| formula | symmetry | case | functional | remark | result |
|---|---|---|---|---|---|
| amorphous InGaZnO4 (cooled at 270 K/ps) | - | In atom (bonded to 5 O; 3.78 Å from the defect) at an O vacancy (charge +2; the missing O was bonded to 2 In and 2 Zn; nearest metals In at 2.4 Å, Zn at 2.4 Å, In at 2.4 Å, Zn at 2.5 Å and Zn at 3.2 Å) | LAK on r²SCAN geometries | such values missed their lab check, which had only other elements; a learned potential made the glass | ¹¹⁵In quadrupole coupling C_Q (eQV_zz/h) 332 MHz |
| monoclinic ZrO2 | P21/c | Al on Zr's site next to N on O's site, charge +2, on the O site with 3 Zr at 2.05 to 2.16 Å | r²SCAN | - | atoms-in-molecules (AIM) charge of one zirconium atom 3.4 Å from the defect's center 2.64 e; atoms-in-molecules (AIM) charge of one oxygen atom 3.5 Å from the defect's center -1.38 e; Zr Bader charge averaged over 2 atoms located 3.7 Å from the center of the defect 2.67 e; atoms-in-molecules (AIM) charge of one oxygen atom 4.2 Å from the defect's center -1.31 e; atoms-in-molecules (AIM) charge of one oxygen atom 5.4 Å from the defect's center -1.33 e |
| lead | #225 | 1/2[1-10](110) slip | LDA on r²SCAN geometries | not checked against measurements | γ_usf with in-plane atomic positions held fixed and relaxation along the plane normal 176 mJ/m² |
| monoclinic hafnium oxide | #14 | tungsten replacing hafnium, charge -1, spin 3/2, about C1 symmetry, nucleus: Hf with 7 O at 2.02 to 2.26 Å, 3.35 Å from the atom with the most spin | r²SCAN on HSE06 geometries | hardly checked against measurements for such a metal; the isotropic part lacks core polarization | ¹⁷⁷Hf Fermi contact hyperfine interaction 4.81 MHz; axial part (A∥ − A_iso)/2 of the ¹⁷⁷Hf hyperfine tensor -0.22 MHz |
| reaction [Bi(H2O)8]³⁺ + C2H3N3 ⇌ [Bi(C2H3N3)(H2O)7]³⁺ + H2O in aqueous solution | - | ligand, in any protonation state: 1,2,4-triazole | r²SCAN-D4/SMD//B3LYP-D4 with 12 explicit outer waters | the same calculation in ωB97M-V/SMD missed its lab check; the method's mean absolute error on like measurements is 1.9 log units | binding constant expressed as log10 K at 25 °C 0.7 |
| electron-induced dipolar dissociation of gaseous TaClBr into Cl⁻ and TaBr⁺ | - | - | PBE0-D3(BJ)//ωB97X-D3(BJ) | not checked against measurements; a ground state's spin is unsure | thermochemical reaction threshold ΔE(0 K) 8.94 eV |
| bare, unpassivated (110) RuAl | - | surface Ru atom (bonded to 6 Al and 4 Ru, and to S of the adsorbate; 0.1 Å above the adsorbate-free surface's top heavy atom; one of 2 alike) beside intact adsorbed H2S, coverage = 1.00/nm2 | RPBE ΔSCF on r²SCAN+rVV10 geometries | its lab check passed, but had no case like this; at best metastable, as a reacted form is lower | Ru 3d5/2 core-level shift with respect to the substrate line 0.16 eV |
| amorphous SiO2 surface carrying 4.1 × 10¹⁴ OH/cm² | - | band of the bend of OH bonded to Hf and Si (mixed with the torsion of OH bonded to Si; the lower in wavenumber of 2 such; one mode per cell) at the reacting site before the step O-H* + (O)2HfCl2* → (O)3HfCl* + HCl (earlier: HfCl4 binds at O-H and loses Cl as HCl, then the grafted group loses Cl as HCl to another O-H), cell area 1.5 nm² | r²SCAN+rVV10 | one small patch, and a learned potential made the glass; less sure, as it couples to atoms that were held | band composition (share of the assigned motion) 57 % |